Calculated properties

| Compound | Symmetry | Case | Functional | Formation energy E_f of the most favorable Cu–Te swap defect [eV] |
|---|---|---|---|---|
| Ba1 Cu2 Te2 | Pnma | elements: Cu and Te | r²SCAN+rVV10 | 3.68 |